clean ruthenium (0001) surface, reaction triazole → C2H2N3* + H* (by C-H scission; triazole = 1,2,4-triazole), 1.01 nm² cell by r2SCAN+rVV10 (remark: not checked against measurements) → ΔE, separated reactants → adsorbed products, annealed surface -2.35 eV
the reaction WF5* → WF4* + F* on W(110) by r2SCAN+rVV10//rev-vdW-DF2 (remark: this method puts whole depositions too far uphill) → reaction energy relative to isolated adsorbed species, without coadsorbate interactions -0.55 eV
clean molybdenum (110) surface, reaction MoCp2H2 → MoH(C5H5)2* + H* (MoCp2H2 = bis(cyclopentadienyl)dihydridomolybdenum), 1.12 nm² cell by r2SCAN+rVV10 (remark: not checked against measurements; the product isn't quite the equation's) → E(adsorbed products) − E(separated reactants) -4.38 eV
pristine TiN(100), reaction MoCl5 → MoCl4* + Cl* at a full inhibitor layer of ethanol (bound by EtOH → C2H5O* + ½ H2; 6.7 per nm²), 1.78 nm² cell by r2SCAN+rVV10 (remark: not checked against measurements; a product has no bond to the surface, and might desorb) → E(adsorbed products) − E(separated reactants) -1.72 eV
AlHCl2(a) → AlHCl(a) + Cl(a) on the Ir(111) facet by RPBE//rev-vdW-DF2 (remark: this method puts whole depositions too far uphill; a bond is so stretched that an adsorbate may be little more than its pieces) → reaction energy relative to isolated adsorbed species, without coadsorbate interactions 0.18 eV
Si(100)-(2×1), with one H on each dimer atom, reaction Si-H* + Ru(EtCp)(dmpd) → Si-Ru(dmpd)* + EtCpH (with further changes of bonds; Ru(EtCp)(dmpd) = (2,4-dimethylpentadienyl)(ethylcyclopentadienyl)ruthenium), 1.18 nm² cell by rev-vdW-DF2//r2SCAN+rVV10 (remark: not checked against measurements) → E(adsorbed products) − E(separated reactants) 0.27 eV
the reaction cyclo[C(C)CCHCHCH]* → CCHCHCHCC* on Rh(111) by optB88-vdW//rev-vdW-DF2 (remark: not checked against measurements) → reaction energy relative to isolated adsorbed species, without coadsorbate interactions -0.47 eV
amorphous SiO2 with 4.1 OH/nm², reaction O-H* + acetone → O-(acetone·H)*, 1.45 nm² cell by optB88-vdW//r2SCAN+rVV10 (remark: not checked against measurements; one patch of a glass that a learned potential made; the slab has a lower form) → ΔE, separated reactants → adsorbed products, annealed surface -0.57 eV
amorphous Zn2SiO4, reaction Si-O + HF → Si-F + H-O of one molecule with one Si-O bond, at one 1.63 Å bond picked as typical, with the attacked Si bonded to 4 O, and the leaving O to 1 Si and 2 Zn at angles of 122° and 129° to the bond by r2SCAN+rVV10 (remark: this method missed its lab check on reaction energies; a learned potential made the glass; other bonds change too; the search is unsure in glasses with a metal) → net reaction energy E_rxn (reference: molecule in vacuum and empty glass matrix, negative values favorable) -0.50 eV
Ge(111) terminated with one Cl per outermost Ge atom, etch step (*Ge)GeCl3 + HCl(g) → *GeH + GeCl4(g) (HCl breaking the last Ge-Ge back bond; once the site has reacted with 2 HCl), 1.25 nm² cell by RPBE//r2SCAN+rVV10 (remark: not checked against measurements; includes the strain of a crowded layer; other bonds change too) → energy of the separated products relative to the separated reactants -2.64 eV, reaction energy from the separated reactants to the adsorbed products, before desorption -2.36 eV, reaction energy of the product desorption step -0.29 eV
a-SiCN:H (21 at.% H, Si46N32C26H28), reaction Si-N + NH3 → Si-NH2 + H-N of one molecule with one Si-N bond, at one 1.81 Å bond picked as typical, with the attacked Si bonded to 3 N and 1 C, and the leaving N to 3 Si at angles of 113° and 121° to the bond by r2SCAN+rVV10 (remark: this method missed its lab check on reaction energies; the glass is a bond-switching model; other bonds change too; this glass's gap and easiest reactions may be those of defects) → net reaction energy E_rxn (reference: molecule in vacuum and empty glass matrix, negative values favorable) 1.72 eV
bond cleavage in MoO(NH2)Cl4* yielding MoO(NH2)Cl3* and Cl* on the Mo/N-terminated (001) facet of β-phase Mo2N by rev-vdW-DF2 (remark: this method puts whole depositions too far uphill) → reaction energy relative to isolated adsorbed species, without coadsorbate interactions -2.57 eV